First-principles data

## the first intermediate in the aqueous cleavage of the Si-N bond of Si(SiH3)(NH2)2-NHSiH3 (a cluster model of silicon-rich nitride) by H3PO4, 3 further explicit waters, etchant at 1 mol/L, associative path; at this point: adduct
B3LYP-D4/C-PCM results
Si-N distance (bond to the leaving group): 1.724 Å
Si-O distance (new bond): 1.673 Å
angle between the new bond and the bond to the leaving group: 122 degrees

## first transition state (TS1) of aqueous Si–N bond cleavage by H2O, assisted by HF, in the SiF3-N(SiH3)2 cluster model of silicon nitride, 3 further explicit waters, etchant at 1 mol/L, associative path; at this point: Si-F forms and H transfer
B3LYP-D4/C-PCM results
Si-N distance (bond to the leaving group): 1.683 Å
magnitude of the imaginary frequency: 113 cm-1
Si-F distance (forming bond): 2.527 Å
angle between the forming bond and the bond to the leaving group: 81 degrees

## gaseous Si(NMe2)2(OH)⁺, singlet, cation of: bis(dimethylamido)(hydroxo)silicon
ωB97X-D3(BJ) results
Si-N distance (center to ligand): 1.642 Å
Si-O distance: 1.592 Å
N-Si-N angle: 125 degrees
smallest N-Si-O angle: 115 degrees
largest N-Si-O angle: 121 degrees

## sixth intermediate in the aqueous cleavage of the Si-N bond of Si(NH2)2(OH)-NHSiH3 (a cluster model of silicon nitride) by acetic acid, 3 further explicit waters, etchant at 1 mol/L, associative path; at this point: adduct
B3LYP-D4/C-PCM results
Si-N distance (bond to the leaving group): 2.035 Å

## second intermediate that forms as the NH2O⁻ ion splits the Si–N bond of an aqueous Si(OH)3-NH2 cluster used to model Si3N4, 3 further explicit waters, etchant at 1 mol/L, associative path; at this point: adduct
B3LYP-D4/C-PCM results
Si-N distance (bond to the leaving group): 1.996 Å

## first intermediate in the aqueous cleavage of the Si-N bond of Si(NHSiH3)(NH2)2-NH2 (a cluster model of silicon nitride) by acid hydrolysis with H3O⁺, 3 further explicit waters, etchant at 1 mol/L, associative path; at this point: adduct
B3LYP-D4/C-PCM results
Si-N distance (bond to the leaving group): 1.962 Å
Si-O distance (new bond): 1.946 Å
angle between the new bond and the bond to the leaving group: 177 degrees

## third intermediate in the aqueous cleavage of the Si-N bond of Si(NHSiH3)(NH2)2-NH2 (a cluster model of silicon nitride) by HF with H3O⁺, 3 further explicit waters, etchant at 1 mol/L, its parts already together, associative path; at this point: adduct
B3LYP-D4/C-PCM results
Si-N distance (bond to the leaving group): 1.862 Å
Si-O distance (new bond): 1.639 Å
angle between the new bond and the bond to the leaving group: 117 degrees

## reactant complex of the gas-phase reaction Si(CH3)3(N(CH3)2) + Si(O)(OSiH3)2 → Si(CH3)3(OSi(OSiH3)2(N(CH3)2)), singlet; second reactant: a molecular model of a silanone, which is an Si=O; surface modeled: silica
ωB97X-D3(BJ) results
Si-N distance (bond that the reaction breaks): 1.86 Å
Si-N Mayer bond order (bond that the reaction breaks): 0.76
Si-O distance (bond that the reaction forms): 3.12 Å
Si-O Mayer bond order (bond that the reaction forms): 0.06
Si-N distance (bond that the reaction forms): 1.89 Å
Si-N Mayer bond order (bond that the reaction forms): 0.71

## the first transition state in the aqueous cleavage of the Si-N bond of Si(CH2SiH3)(OH)2-NHSiH3 (a cluster model of SiCN) by HF, 3 further explicit waters, etchant at 1 mol/L, associative path; at this point: Si-F forms
B3LYP-D4/C-PCM results
Si-N distance (bond to the leaving group): 1.881 Å
magnitude of the imaginary frequency: 68 cm-1
Si-F distance (forming bond): 2.626 Å
angle between the forming bond and the bond to the leaving group: 176 degrees

## seventh transition state in the aqueous cleavage of the Si-N bond of Si(NH2)2F-NHSiH3 (a cluster model of silicon nitride) by F⁻, 6 further explicit waters, etchant at 1 mol/L, associative path; at this point: H transfer
B3LYP-D4/C-PCM results
Si-N distance (bond to the leaving group): 1.931 Å
magnitude of the imaginary frequency: 850 cm-1

## the fifth transition state in the aqueous cleavage of the Si-N bond of Si(OH)3-N(SiH3)2 (a cluster model of silicon nitride) by HF with H3PO4, 3 further explicit waters, etchant at 1 mol/L, its parts already together, associative path; at this point: Si-N breaks
B3LYP-D4/C-PCM results
Si-N distance (bond to the leaving group): 2.367 Å
magnitude of the imaginary frequency: 203 cm-1

## sixth intermediate in the aqueous cleavage of the Si-N bond of Si(NH2)3-N(SiH3)2 (a cluster model of silicon nitride) by water (helped by HF), 3 further explicit waters, etchant at 1 mol/L, associative path; at this point: adduct
B3LYP-D4/C-PCM results
Si-N distance (bond to the leaving group): 2.024 Å

## eighth transition state in the aqueous cleavage of the Si-N bond of Si(NH2)2F-NHSiH3 (a cluster model of silicon nitride) by water (helped by H3PO4), 3 further explicit waters, etchant at 1 mol/L, associative path; at this point: Si-N breaks
B3LYP-D4/C-PCM results
Si-N distance (bond to the leaving group): 2.958 Å
magnitude of the imaginary frequency: 82 cm-1

## first intermediate in the aqueous cleavage of the Si-N bond of Si(NH2)3-NH2 (a cluster model of silicon nitride) by F⁻ with NH4⁺, 3 further explicit waters, etchant at 1 mol/L, its parts already together, associative path; at this point: adduct
B3LYP-D4/C-PCM results
Si-N distance (bond to the leaving group): 1.757 Å
Si-F distance (new bond): 1.722 Å
angle between the new bond and the bond to the leaving group: 92 degrees

## the third transition state in the aqueous cleavage of the Si-N bond of Si(NH2)3-NH2 (a cluster model of silicon nitride) by HF with H3O⁺, 3 further explicit waters, etchant at 1 mol/L, its parts already together, associative path; at this point: 2 H transfers
B3LYP-D4/C-PCM results
Si-N distance (bond to the leaving group): 1.932 Å
magnitude of the imaginary frequency: 842 cm-1

## the second intermediate in the aqueous cleavage of the Si-N bond of Si(NHSiH3)2(NH2)-NHSiH3 (a cluster model of silicon nitride) by H3PO4, 3 further explicit waters, etchant at 1 mol/L, associative path; at this point: adduct
B3LYP-D4/C-PCM results
Si-N distance (bond to the leaving group): 2.002 Å
Si-O distance (new bond): 1.666 Å
angle between the new bond and the bond to the leaving group: 86 degrees